First-principles data

In2AlAs2Sb (Imm2), (010) surface, 8.7 Å film | DFT-LDA (remark: doubtful: it includes the strain energy of another functional's geometry) | surface energy: 0.66 J/m²